## 3C-carborundum
WC results
remark: doubtful: it includes the strain energy of another functional's geometry
structural energy difference relative to the P3m1 form: -1.03 meV/atom